First-principles data

Hg3Be2S5 [R3m], -2% uniaxial strain along [0001] | r²SCAN | calculated smallest direct gap 0.596 eV
B6P5As [Cm], +1.12% shear strain between [001] and [010] | GFN1-xTB (tight binding) | calculated smallest direct gap 2.205 eV
BaAgAsS4 [I-4, tetragonal] | GGA-PBEsol (remark: doubtful: it relaxed to a cell whose proportions differ from the given one's by over 8%) | calculated smallest direct gap 1.375 eV
Cd5ZnSSe5 [P3m1, trigonal], biaxial ε∥ = -1%, (0001) plane | GW (G₀W₀@r2SCAN) | calculated smallest direct gap 1.561 eV
BaLa2MnS5 [I4/mcm, tetragonal], collinear AFM, moments changing sign from one (101) plane to the next | vdW-DF-C09 | calculated smallest direct gap 1.250 eV
MoPt2Se5Te [Cm, monoclinic], +1.5% [010] uniaxial strain | PBE0 | calculated smallest direct gap 1.002 eV
KAg2PCl6 [R3, rhombohedral], biaxial ε∥ = +1%, (0001) plane | r2SCAN50 | calculated smallest direct gap 6.837 eV
ordered GaAs0.75Sb0.25 [P-43m, cubic] | SCAN0 (remark: doubtful: the cell isn't fully relaxed) | calculated smallest direct gap 1.514 eV; vs experiment: GaAs0.75Sb0.25 (alloy, F-43m): band gap = 1.08 eV (film, 300 K, photoemission)